{"formula": "non-crystalline In–Ga–Zn oxide with [In]:[Ga]:[Zn] = 1:1:4", "case": "O atom (neighbours Ga at 1.87 Å (which has 3 O), Zn at 1.98 Å (4 O), In at 2.28 Å (5 O), In at 2.57 Å (6 O); 2.77 Å from the defect) at an O vacancy holding two H (charge 0; as two H on metals; the missing O was bonded to 2 Ga and 1 Zn; nearest metals Zn at 1.9 Å, Ga at 1.9 Å, Ga at 2.1 Å, Ga at 3.0 Å and Ga at 3.1 Å)", "xc": "r2SCAN ΔSCF", "remark": "not checked against measurements; a learned potential made the glass; includes a lasting rearrangement of the glass", "core-level O 1s binding-energy shift (relative to its element's mean in the defect-free film) [eV]": -0.14}